Calculated properties

GGA-PBEsol gives a F_{P} center in GaP (gallium phosphide) (charge state 0, optimized geometry with off-center F, similar to an interstitial-vacancy complex) an interatomic distance from F to each of its 2 nearest Ga among the neighbours of F and of its original site of 2.03 Å and a distance r(F–Ga) to the 3rd–4th nearest Ga (counting atoms neighbouring F or its initial position) of 2.87 Å.